Calculated properties

Formula & Symmetry & Case & Functional & Remark & ¹⁷⁷Hf Fermi contact hyperfine interaction [MHz] & Axial part (A∥ − A_iso)/2 of the ¹⁷⁷Hf hyperfine tensor [MHz] \\
\hline
monoclinic HfO2 & P21/c & F on O's site next to Lu on Hf's site, charge +1, spin 1/2, on the O site with 3 Hf at a mean 2.08 Å, about C1 symmetry, nucleus: Hf with 7 O at 2.06 to 2.18 Å, 2.13 Å from the atom with the most spin & PBEsol on HSE06 geometries & the isotropic part lacks core polarization & -14.1 & 0.44 \\